Calculated properties

Crystal	Symmetry	Theory	Remark	Result
Ir1 Pt1 Si2 Sr2	P-4m2	DFT-LDA	-	theoretical band-gap energy 0.00 eV
As1 Ba1 O8 P1 Sr2	R3m	HSE	-	theoretical Eg (direct) 6.417 eV; median energy of optical excitations 13.01 eV
Al4 Bi1 P3	I-42m	r2SCAN+D4	-	conduction-band effective mass 0.25 m_e
Ag1 V7	Im-3m	r2SCAN+SOC	-	mean density of states in a window of roughly ±0.2 eV centred on EF 1.274 states/eV per atom
Fe1 Ge2 Mg6	P-62m	SCAN	doubtful: the run may have ended in a false, metastable or unconverged electronic or spin state	mean density of states in a window of roughly ±0.2 eV centred on EF 0.425 states/eV per atom; spin polarization near the Fermi level -19.31 %; largest on-site spin moment 2.608 Bohr magnetons
Mo1 Ti2 Zn2 Zr1	Cmmm	GGA-PBEsol	-	mean density of states in a window of roughly ±0.2 eV centred on EF 0.859 states/eV per atom
Ba1 Li2 O4 Sn1	I-42m	MACE-MPA-0 (machine-learned potential)	-	formation energy -2.14 eV atom⁻¹
Cd2 Pb2 Se1 Te3	Pmm2	PET-MAD-S 1.6 (machine-learned potential)	without LO-TO splitting	top zone-centre optical mode 123 cm⁻¹